Computed values

DFT-PBEsol run on Na2CdSnSe4 (I-4, no. 82), lattice parameters set to Na2CdSnS4 values finished: calculated band gap Eg = 1.51 eV